Calculated properties

Task: estimate the r2SCAN result for Ag7CuF12 [R-3].
Answer: m(Cu) 1.10 Bohr magnetons

Q: What does r2SCAN give for Zr2TiSi2 [P4/mbm]?
A: The enthalpy of formation is -0.90 eV atom⁻¹.

Task: estimate the r2SCAN+rVV10 shifted to the HSE06 gap result for LiBaLaSe3 [Cmcm].
Answer: refractive index n along [100] at λ = 589 nm 2.58, RI at 589 nm (along b) 2.48 and refractive index n in the crystallographic c direction at λ = 589 nm 2.51

Task: estimate the r2SCAN+U result for Mn7Sb(PO4)12 [P1].
Answer: enthalpy of formation -2.09 eV atom⁻¹

Q: What does r2SCAN with spin–orbit coupling give for Rb2Cr4O13 [P21/c]?
A: The valence-band spin splitting Δv is 0.00 meV, the spin-splitting parameter α of the valence band is 0.00 eV Å, the conduction-band spin splitting is 0.00 meV and the CB spin-splitting coefficient α is 0.00 eV Å.

Task: estimate the r2SCAN result for Hf3Ga2Sb [Pbcm].
Answer: average Bader volume per Hf atom 15.8 Å^3, average Bader volume per Ga atom 19.7 Å^3 and average Bader volume per Sb atom 27.8 Å^3

Q: What does r2SCAN give for CaAg4 [I4/m]?
A: The elastic modulus c16 is -17.3 GPa.

Task: estimate the r2SCAN result for CuPO4 [Pnma].
Answer: average Bader volume per Cu atom 10.2 Å^3, average Bader volume per P atom 2.8 Å^3 and average Bader volume per O atom 15.0 Å^3

Task: estimate the r2SCAN result for HgGa2SeS3 [P1].
Answer: average Bader volume per Hg atom 24.7 Å^3, average Bader volume per Ga atom 13.1 Å^3, average Bader volume per Se atom 30.7 Å^3 and average Bader volume per S atom 28.1 Å^3

Q: What does r2SCAN+U give for CaCrF5 [P21/c]?
A: The formation energy relative to the convex hull is 9 meV per atom and the crystallographic density Dx is 3.20 g/cm3.

Task: estimate the r2SCAN+rVV10 result for Tl2UPu2Se6 [C2/m].
Answer: enthalpy of formation -1.41 eV atom⁻¹

Task: estimate the HSE06 result for Ta3PoI7 [P3m1].
Answer: calculated smallest direct gap 1.07 eV, calculated E_gap with SO coupling 0.90 eV and calculated smallest same-k valence-to-conduction gap with SOC 0.91 eV